First-principles data

Q: What does ωB97M-V//r2SCAN+rVV10 give for the reaction C2H6ClOSi* + H* → C2H7ClOSi at a full inhibitor layer of dichlorodimethylsilane (bound by SiMe2Cl2 + H* → SiC2H6Cl* + HCl; 3.3 per nm²) on amorphous HfO2 surface with an OH density of 6.7 nm⁻² (1.19 nm² surface unit cell) (remark: r2SCAN+rVV10 missed its lab check on layers' densities and losses; one patch of a glass that a learned potential made)?
A: The reaction energy with products adsorbed is 0.65 eV, the reaction energy ΔE, products fully separated is 1.74 eV and the E_des of the gaseous product is 1.09 eV.

Q: What does transition-state theory on r2SCAN+rVV10 give for the reaction RuCpEt(CO)2 → Ru(C5H5)Et(CO)* + CO* (RuCpEt(CO)2 = dicarbonyl(cyclopentadienyl)(ethyl)ruthenium) at a full inhibitor layer of butanethiol (bound by BuSH → C4H9S* + ½ H2; 5.7 per nm²), less one molecule per cell, on Ru (0001), bare (lateral cell area 1.57 nm², under 10 Pa of gas) (remark: not checked against measurements; from a constrained structure, not a true saddle; the inhibitors move aside, over an unknown barrier; the top may be a constrained point on the way into the layer; with estimated vibrations)?
A: The log10 of the site-normalized net reaction rate in s⁻¹ at 150 °C, with competing channels neglected is -11.8 and the log10 of the site-normalized net reaction rate in s⁻¹ at 250 °C, with competing channels neglected is -10.0.

Q: What does transition-state theory on r2SCAN+rVV10 give for the reaction C2H2N3* + H2O → triazole + OH* at a full inhibitor layer of 1,2,4-triazole (bound by triazole + NH2* → C2H2N3* + NH3; 3.4 per nm²) on amorphous Si3N4 with 4.3 NH2 and 4.3 NH per nm² (1.16 nm² cell, gas at 10 Pa) (remark: this method missed its lab check on layers' densities and losses; its edge-sharing tetrahedra may be unusually reactive; one patch of a glass that a learned potential made; the slab has a lower form)?
A: The Arrhenius desorption energy E_des of the gaseous product, T = 250 °C is 0.92 eV, the log10 of the pre-exponential of the product desorption step in s⁻¹ at 250 °C is 16.7 and the log10 of the first-order rate constant for desorption of the gaseous product in s⁻¹ at 250 °C is 7.9.

Q: What does r2SCAN+rVV10 give for Mo(CO)6 adsorbed on a full inhibitor layer of pyridine (bound by pyridine → C5H4N* + ½ H2; 4.5 per nm²) on TiN(100) (clean surface) (1.78 nm² surface unit cell) (remark: its electronic state is in doubt)?
A: The smallest separation between an O atom of the molecule and an H atom of an inhibitor is 2.39 Å, the Mo height of the precursor above the pristine layer's top heavy atom is 3.2 Å and the sum of the Bader net atomic charges over the adsorbed molecule is -0.14 e.

Q: What does r2SCAN+rVV10 give for the reaction C3H9OSi* + H2O → C3H10OSi + OH* at a full inhibitor layer of (dimethylamino)trimethylsilane (bound by SiMe3(NMe2) + H* → SiC3H9* + C2H7N; 2.8 per nm²) on OH-terminated wz-CoO(0001), 5.7 bridge-bonded OH per nm², a model for cobalt's native oxide (1.40 nm² surface unit cell) (remark: this method missed its lab check on layers' densities and losses; a higher saddle may lie on the way; the saddle may be that of another motion; the top comes before the co-reactant splits)?
A: The transition-state energy relative to the separated reactants is 0.16 eV.

Task: estimate the optB88-vdW//r2SCAN+rVV10 result for the reaction [C4H9S]* + InCp → C5H5* + [C4H9S]In (InCp = (cyclopentadienyl)indium) at a full inhibitor layer of butanethiol (bound by BuSH → C4H9S* + ½ H2; 5.9 per nm²), less one molecule per cell, on Mo (110), bare (1.54 nm² surface unit cell) (remark: not checked against measurements; from a constrained structure, not a true saddle).
Answer: transition-state energy relative to the separated reactants 0.26 eV and ETS − EIS, with the adsorbed state as initial state (IS) 0.73 eV

Task: estimate the r2SCAN+rVV10 result for Mo(CO)6 adsorbed on a full inhibitor layer of methanethiol (bound by MeSH → CH3S* + ½ H2; 8.1 per nm²), less one molecule per cell, on W (110), bare (1.48 nm² surface unit cell) (remark: the reference layer relaxed to a lower form).
Answer: smallest separation between an O atom of the molecule and an H atom of an inhibitor 2.57 Å, Mo height of the precursor above the pristine layer's top heavy atom 3.9 Å and sum of the Bader net atomic charges over the adsorbed molecule -0.10 e

Task: estimate the r2SCAN+rVV10 result for the reaction Si-H* + GeCl4 → Si-Cl* + GeHCl3 on H-terminated Si(110) (one H per top-layer Si atom) (1.25 nm² surface unit cell) (remark: not checked against measurements).
Answer: adsorbed-product state energy with respect to the isolated reactants -0.69 eV, reaction energy from the separated reactants to the separated products -0.38 eV and E_des of the gaseous product 0.31 eV